* substitutional silicon on the carbon site in the vicinity of the polar-face 4H-SiC/SiO₂ interface, interface 1: SiO₂ on Si-face 4H-SiC(0001), depth in SiC: 6.4 Å, nearest neighbors of site: 4 Si: HSE06 hybrid DFT (remark: one site in one model; shallow levels aren't counted) stable charge with the Fermi level at the VBM of 4H-SiC 1 e, stable charge with the Fermi level at the CBM of 4H-SiC 0.00 e